First-principles data

According to transition-state theory on r2SCAN+rVV10, the reaction O-H* + Ru(EtCp)2 → O-Ru(EtCp)* + EtCpH (Ru(EtCp)2 = bis(ethylcyclopentadienyl)ruthenium) at a full inhibitor layer of bis(dimethylamino)dimethylsilane (bound by SiMe2(NMe2)2 + H* → SiC4H12N* + C2H7N; 2.0 per nm²), less one molecule per cell, on β-Si$_{3}$N$_{4}$(0001) with 6.0 × 10¹⁴ cm⁻² OH and 6.0 × 10¹⁴ cm⁻² NH (lateral cell area 1.50 nm², under 10 Pa of gas) (remark: not checked against measurements; from a constrained structure, not a true saddle; the slab has a lower form; with estimated vibrations) has a Arrhenius activation energy of the reaction from the adsorbed state (250 °C) of 1.44 eV, a log10 of the prefactor of the reaction from the adsorbed state in s⁻¹ (250 °C) of 13.2, a log10 of the rate constant of the reaction from the adsorbed state in s⁻¹ (250 °C) of -0.7 and a log10 of the reaction probability per collision (250 °C) of -17.0.
According to transition-state theory on r2SCAN+rVV10, the reaction O-H* + Ru(PhEt)(Et-chd) → O-Ru(PhEt)(Et-chd·H)* (Ru(PhEt)(Et-chd) = (1-ethyl-1,4-cyclohexadiene)(ethylbenzene)ruthenium) at a full inhibitor layer of bis(dimethylamino)dimethylsilane (bound by SiMe2(NMe2)2 + H* → SiC4H12N* + C2H7N; 2.1 per nm²), less one molecule per cell, on a-SiO$_{2}$ (4.1 OH/nm²) (lateral cell area 1.45 nm², under 10 Pa of gas) (remark: not checked against measurements; a spectator ligand has slipped on or left its metal; one patch of a glass that a learned potential made; the reference layer relaxed to a lower form; the slab has a lower form; with estimated vibrations) has a Arrhenius activation energy of the reaction from the adsorbed state (250 °C) of 1.83 eV, a log10 of the prefactor of the reaction from the adsorbed state in s⁻¹ (250 °C) of 13.0, a log10 of the rate constant of the reaction from the adsorbed state in s⁻¹ (250 °C) of -4.7, a log10 of the reverse rate constant in s⁻¹ (250 °C) of 5.7 and a log10 of the forward rate per site in s⁻¹, ignoring the reverse reaction (250 °C) of -10.7.